Simulation summary

Q: What does ωB97M-V/SMD//B3LYP-D4 with no outer waters give for the stepwise complex formation [ZrF₅(H₂O)]⁻ + F⁻ ⇌ [ZrF₆]²⁻ + H₂O in water (remark: this method missed its lab check; the method's mean absolute error on like measurements is 8.1 log units)?
A: The log10 of the binding constant at 25 °C is 16.2 and the standard Gibbs energy of reaction at 25 °C is -92.4 kJ/mol.